First-principles data

Calculations on a ThCr2Si2-type Co₂Si₂Sr(105) slab (NSP calculation) with r2SCAN meta-GGA yield a surface energy of 1.40 J/m².

Calculations on a cubic NNi₃Zn(100) slab [Pm3̄m, no. 221] (NSP calculation) with r2SCAN meta-GGA yield a surface energy of 1.62 J/m².

Calculations on a hexagonal CrN₂(112̄3) slab [P6₃/mmc, no. 194] (NSP calculation) with r2SCAN meta-GGA yield a surface energy of 2.92 J/m².

Calculations on a pyrite-type S₂Zn(100) slab with r2SCAN meta-GGA yield a surface energy of 0.31 J/m².

With r2SCAN meta-GGA, we obtain for the (10-12) surface of MgZrS2 [P63/mmc] a surface energy of 1.26 J/m².

With r²SCAN+rVV10, we obtain for an orthorhombic Cs₃PtRbTe(111) slab [Pmc2₁, no. 26] a surface energy of 0.30 J/m².

Calculations on a hexagonal GeNaP(0001) slab [P6₃mc, no. 186] with r²SCAN+rVV10 (remark: may be polar) yield a surface energy of 1.02 J/m².

With r2SCAN meta-GGA, we obtain for a monoclinic Ga₃Li₂Ni₂(111̄) slab [C2/m, no. 12] (NSP calculation) a surface energy of 0.84 J/m².

With r2SCAN meta-GGA, we obtain for an orthorhombic CaCdO₂(011) slab [Pnma, no. 62] (remark: perhaps lowered by a distortion) a surface energy of 1.07 J/m².

Calculations on a tetragonal Ga₃Si₅Te₈Zr₈(001) slab [P4̄m2, no. 115] with GGA-PBEsol yield a surface energy of 0.32 J/m².

Calculations on a rhombohedral Au₁₅Pd₂Sr₂(101̄1) slab [R3̄m, no. 166] with r2SCAN meta-GGA yield a surface energy of 0.89 J/m².

Calculations on a triclinic HgO₃₆Pb₁₂Zr₁₁(101̄) slab [P1, no. 1] with r2SCAN meta-GGA yield a surface energy of 0.90 J/m².

With r2SCAN meta-GGA, we obtain for an orthorhombic O₄Rb₂SnZn(100) slab [Pca2₁, no. 29] (remark: perhaps lowered by a distortion) a surface energy of 0.60 J/m².

With r2SCAN meta-GGA, we obtain for a trigonal N₅Tb₄Zr₂(0001) slab [P3m1, no. 156] a surface energy of 1.14 J/m².

With r²SCAN+rVV10, we obtain for a tetragonal ordered Hg₀.₅Zn₀.₅Se(102) slab [I4̄2d, no. 122] a surface energy of 0.42 J/m².

With r2SCAN meta-GGA, we obtain for a rhombohedral Ba₃S₃SeSn(101̄1) slab [R3m, no. 160] a surface energy of 0.33 J/m².

Calculations on a rhombohedral B₂N₄NdY(011̄2) slab [R32, no. 155] with r2SCAN meta-GGA yield a surface energy of 1.41 J/m².

With r2SCAN meta-GGA, we obtain for a monoclinic Ga₆GdO₃₆Y₁₇(311̄) slab [Cm, no. 8] (remark: may be polar) a surface energy of 1.36 J/m².

Calculations on a hexagonal B₃Ir₃Ru₂(202̄1) slab [P6̄m2, no. 187] with r2SCAN meta-GGA yield a surface energy of 2.48 J/m².

Calculations on a tetragonal Ir₄KO₂₄Sr₇Ta₄(110) slab [P4̄, no. 81] with r2SCAN meta-GGA yield a surface energy of 1.54 J/m².

Calculations on an orthorhombic ordered Hf₀.₂₅Ti₀.₇₅N(201) slab [Cmmm, no. 65] with r2SCAN meta-GGA yield a surface energy of 1.50 J/m².

With r2SCAN meta-GGA, we obtain for a trigonal AlO₄Ta(101̄2) slab [P3₁21, no. 152] a surface energy of 1.00 J/m².

Calculations on the (100) facet of triclinic (C₁₆H₁₇ONSe)(C₁₆H₁₇O₂N) [P1, no. 1] with r²SCAN+D4 yield a surface energy of 0.10 J/m².

Calculations on an orthorhombic CsPt₂Si₂(001) slab [Fmmm, no. 69] with r2SCAN meta-GGA yield a surface energy of 0.30 J/m².

Calculations on an orthorhombic Br₄Cs₂Sr(100) slab [Cmce, no. 64] with r2SCAN meta-GGA yield a surface energy of 0.17 J/m².

Calculations on a NaCl-type LaO(100) slab with r²SCAN+rVV10 yield a surface energy of 1.04 J/m².

With r²SCAN+rVV10, we obtain for a cubic Cu₃Se₂TaTe₂(111) slab [F4̄3m, no. 216] (remark: may be polar) a surface energy of 0.79 J/m².

With r²SCAN+rVV10, we obtain for a B8 MgTe(202̄3) slab a surface energy of 0.56 J/m².

With GGA-PBEsol, we obtain for the (01-12) surface of CoNiGa2Ge [P3m1] (no spin) a surface energy of 1.56 J/m².

With r²SCAN+rVV10, we obtain for the (10-14) surface of CaPbS2 [R-3m] a surface energy of 0.49 J/m².

Calculations on an orthorhombic Ba₆Bi₂Pt(010) slab [Immm, no. 71] with r²SCAN+rVV10 yield a surface energy of 0.42 J/m².

With r2SCAN meta-GGA, we obtain for an orthorhombic NiRuW₂(001) slab [Cmcm, no. 63] (NSP calculation) a surface energy of 2.83 J/m².